{"compound": "tetragonal Ir2PtNi", "space_group": "I-4m2, tetragonal", "system": "+0.75% biaxial strain in the (001) plane", "method": "HSE06", "cell volume per atom [Å³/atom]": 13.5}
{"compound": "tetragonal ordered Cs0.5Rb0.5AgS", "space_group": "P4mm, tetragonal", "method": "PBEsol+D4", "hole eff. mass (directional harmonic avg.) [m_e]": 0.775, "GH [GPa]": 14.83, "E_Hill [GPa]": 38.26, "elastic stiffness coefficient c11 [GPa]": 59.89, "elastic stiffness coefficient c12 [GPa]": 14.19}